- Y$_2$Cu$_3$As$_4$ in P4/nmm: r²SCAN+rVV10 heat of formation -0.8 eV/atom
- BaMoS3 in P321: r2SCAN heat of formation -1.3 eV/atom